We ran r2SCAN on a P–Ge defect pair (P_Si–Ge_Si) in α-quartz silicon(IV) oxide [#154] (q = +1) and found that its Bader charge of O (one atom 0.6 Å from the defect's centre) is -1.46 e, its Bader charge of O (one atom 2.2 Å from the defect's centre) is -1.59 e, its Bader charge of O (one atom 2.3 Å from the defect's centre) is -1.44 e, its Bader charge of O (one atom 2.6 Å from the defect's centre) is -1.59 e, its Bader charge of O (one atom 2.7 Å from the defect's centre, the lower in value of 2 sorts there) is -1.59 e and its Bader charge of O (one atom 2.7 Å from the defect's centre, the higher in value of 2 sorts there) is -1.44 e.
We ran r²SCAN on r²SCAN+rVV10 geometries on an O atom (bonded to C and Si; O-C 1.41 Å, O-Si 1.68 Å) of intact adsorbed Si(OEt)4 on amorphous HfO2 bearing 6.7 OH groups per square nanometer (surface coverage 0.84 nm⁻²) (remark: one small patch, and a learned potential made the glass; a bond of the surface opens) and found that its Bader charge of O (ground state) is -1.37 e, its Bader charge of O (with the core hole, counting its charge) is -0.78 e and its adsorbate's gain of Bader electrons with the core hole (which overstates the charge transfer) is 0.11.